| Crystal | Space group | System | Theory | M_tot per cell [μB] | Maximum spin magnetic moment on a single atom [μB] |
|---|---|---|---|---|---|
| InGaMgO₄ (indium gallium magnesium oxide) | R3m | Vac_Mg⁰, 28-atom cell | PBE+D3 | 2 | 0.482 |